Computed values

Task: estimate the DFT (PBEsol) result for TaMoSi$_3$C$_5$ (R3m).
Answer: near-Fermi-level density of states (DOS, window half-width ≈ 0.2 eV) 0.380 states/eV per atom

Q: What does mBEEF give for Nb5Ru (P4/mmm) (+1.6% uniaxial strain along [100], other dimensions held)?
A: The near-Fermi-level density of states (DOS, window half-width ≈ 0.2 eV) is 0.763 states/eV per atom, the strain energy is 3.380 meV per atom and the tension-positive uniaxial stress is 4.622 GPa.

Q: What does HSE06 hybrid DFT give for AuNiO$_2$ (R$\bar{3}$m)?
A: The near-Fermi-level density of states (DOS, window half-width ≈ 0.2 eV) is 0.308 states/eV per atom, the spin polarisation in the vicinity of the Fermi level is 78.93 % and the largest atomic spin magnetic moment is 1.435 μ_B.

Task: estimate the rMS-RPBEl result for TaNb$_2$Mo$_5$ (I4/mmm).
Answer: near-Fermi-level density of states (DOS, window half-width ≈ 0.2 eV) 0.527 states/eV per atom